{"compound": "SbAs3Te6", "space_group": "P21/m", "method": "TM", "me* [mₑ]": 0.23}
{"compound": "AgGaClBr3", "space_group": "P1, no. 1", "method": "PBEsol+D3", "theoretical smallest direct gap [eV]": 2.767}